Calculated properties

Within PBE+U, trigonal Mn$_{2}$Tl$_{3}$V$_{3}$O$_{14}$ [#157] is found to have a lattice constant a of 8.711 Å and a lattice constant c of 5.514 Å.